Calculated properties

When ZnSc<sub>2</sub>O<sub>4</sub> spinel is calculated with r²SCAN, the field gradient's asymmetry (O) is 0.00, the quadrupole coupling size (O) is 2.73 MHz and the highest NQR line (O) is 0.820 MHz.